Simulation summary

intermetallic TiPtAu₇ [Imm2, No. 44]
functional: r2SCAN+SOC
ΔE_f: -0.15 eV atom⁻¹

TaNb2Si6 [I212121], I212121 order with 33% unlike pairs
functional: r2SCAN+rVV10
ΔE_f: -0.54 eV atom⁻¹

zirconium silver germanide ZrAgGe [I4/mmm, No. 139]
functional: OFR2
ΔE_f: -0.52 eV atom⁻¹

Lu2CuN3 [Immm]
functional: HSE06
remark: doubtful: it includes the strain energy of another functional's geometry
ΔE_f: -0.85 eV atom⁻¹

intermetallic Ta₄MoIr₃ [I4/mmm, No. 139]
functional: r2SCAN
ΔE_f: -0.40 eV atom⁻¹

cobalt manganese niobium oxide CoMn₂NbO₆ [P1, No. 1]
functional: optB86b-vdW
remark: doubtful: it includes the strain energy of another functional's geometry
ΔE_f: -1.84 eV atom⁻¹

Sn4GeS4Se6 [P3m1]
functional: rev-vdW-DF2
ΔE_f: -0.34 eV atom⁻¹

tantalum tungsten telluride Ta₄WTe₁₀ [R3m, No. 160]
functional: r2SCAN+rVV10
ΔE_f: -0.32 eV atom⁻¹

intermetallic Y₅ScZn₆ [Immm, No. 71]
functional: PBEsol
ΔE_f: -0.35 eV atom⁻¹

tungsten titanium iridium oxide WTi₂IrO₈ [Cmm2, No. 35]
functional: PBEsol
ΔE_f: -2.30 eV atom⁻¹

intermetallic IrCu₁₂Ga₃ [P4/mmm, No. 123]
functional: PBEsol
ΔE_f: -0.06 eV atom⁻¹

Zr2AlB [R-3m]
functional: r2SCAN+rVV10
ΔE_f: -0.42 eV atom⁻¹